Computed values

Formula & Symmetry & measured & Theory & Remark & Total (electronic + ionic) dielectric constant \\
\hline
GdRuO$_4$ & C2/c & - & r2SCAN and HSE06 & - & 18.8 \\
Li2CeN2 & P-3m1 & - & r2SCAN & - & 28.1 \\
Sr$_2$HoSbO$_6$ & P2$_1$/c & Sr2HoSbO6 (tetragonal): static permittivity = 11.1 (at 1 MHz) & r2SCAN & - & 16.7 \\
C18H10Ca2CuO14 & P-1 & - & r2SCAN+rVV10 and HSE06 & - & 6.5 \\
zirconium triselenide (ZrSe$_3$) & P2$_1$/m & - & r2SCAN and r2SCAN+rVV10 & - & 12.5 \\
CsAgO & I4/mmm & - & r2SCAN and r2SCAN+rVV10 & - & 6.8 \\
strontium hexafluorotitanate (SrTiF$_6$) & Fm$\bar{3}$m & - & r2SCAN & has imaginary modes & 5.5 \\
FeCrTeO$_6$ & P4$_2$nm & - & r2SCAN+U and HSE06 & - & 12.9 \\
Cs$_2$LiAl$_3$F$_{12}$ & R$\bar{3}$m & - & r2SCAN & - & 7.3 \\
Ca$_3$Mo$_2$Si$_3$O$_{12}$ & Ia$\bar{3}$d & - & PBEsol+U & - & 9.7 \\
MgZrN$_2$ & R$\bar{3}$m & - & r2SCAN & - & 49.3 \\
double perovskite La$_2$CoRuO$_6$ & - & - & r2SCAN+U and HSE06 & - & 21.3 \\
bismuth tantalate (BiTaO$_4$) & Pnc2 & BiTaO4 (phase not stated): static permittivity = 43.5 (ceramic, at microwave frequency) & r2SCAN & - & 44.5 \\
FeZrF$_6$ & P$\bar{1}$ & - & r2SCAN+U and HSE06 & - & 6.3 \\
La$_3$InS$_6$ & Cmc2$_1$ & - & r2SCAN and r2SCAN+rVV10 & - & 13.2 \\
RhSi$_2$O(PO$_4$)$_3$ & P321 & - & r2SCAN & - & 4.8 \\